Mo₂InO₇F [P2/c]
functional: DFT-r2SCAN
mean net atomic charge of In from Bader analysis: 2.18 e
mean net atomic charge of Mo from Bader analysis: 2.82 e
mean net atomic charge of O from Bader analysis: -1.01 e
mean net atomic charge of F from Bader analysis: -0.76 e

IrTa₈ [I4/mmm]
functional: DFT-r2SCAN
spectral reflectance R(λ) at 450 nm: 53 %
spectral reflectance R(λ) at 550 nm: 58 %
spectral reflectance R(λ) at 633 nm: 62 %
spectral reflectance R(λ) at 650 nm: 62 %

PbIrGd₂ [P4/mmm]
functional: DFT-r2SCAN
volume-normalized absorption cross section of a small nanosphere in water (400–700 nm): 15 μm²/μm³
volume-normalized absorption cross section of a small nanosphere in water (700–1350 nm): 5.1 μm²/μm³

MnCa₂O₄ [Pbam]
functional: r2SCAN+U
convex hull distance ΔE_hull: 46 meV atom⁻¹
mass density: 4.02 g/cm³
experimental value: MnCa2O4 (K2NiF4 type, I4/mmm): density = 4.067 g/cm³ (powder, 298 K, from measured lattice constants, X-ray density)

Sr2AgAl4Ge3 [P-4m2]
functional: DFT-r2SCAN
mean net atomic charge of Sr from Bader analysis: 1.37 e
mean net atomic charge of Ag from Bader analysis: -1.49 e
mean net atomic charge of Al from Bader analysis: 1.21 e
mean net atomic charge of Ge from Bader analysis: -2.03 e

AgPd₅P₂ [Immm]
functional: DFT-r2SCAN
average volume per atom: 16 Å³/atom

Ga₃In₂Mg [C2/c]
functional: DFT-r2SCAN
absolute value of the nuclear quadrupole coupling constant of indium: 69.5 MHz
highest nuclear quadrupole resonance frequency of indium: 11.3 MHz

RhLaAs₂ [Cmcm]
functional: DFT-r2SCAN
centroid of the occupied As 4s PDOS (E_F = 0): -11.47 eV
number of electrons in occupied 4p states per As atom: 3.4
centroid of the occupied As 4p PDOS (E_F = 0): -3.81 eV

SnNi₂Er₆ [Immm]
functional: DFT-r2SCAN
mean Er Bader volume: 21.6 Å3
mean Ni Bader volume: 24.5 Å3
mean Sn Bader volume: 40.8 Å3

Th₂LiNa₃Se₆ [C2/m]
functional: r2SCAN+rVV10
absolute value of the nuclear quadrupole coupling constant of thorium: 534 MHz
highest nuclear quadrupole resonance frequency of thorium: 160 MHz

PuLiBr₃ [P2₁/m]
functional: r2SCAN+rVV10
unsigned on-site spin magnetic moment (Pu, w/ SOC): 5.10 μB
spin contribution to the total magnetic moment with SOC: 5.86 μB per formula unit

Ga₄Ir₃FeCa₂ [P-4m2]
functional: DFT-r2SCAN
minimum Ir–Ga interatomic distance: 2.50 Å
minimum Fe–Ga interatomic distance: 2.52 Å
minimum Ca–Ir interatomic distance: 3.10 Å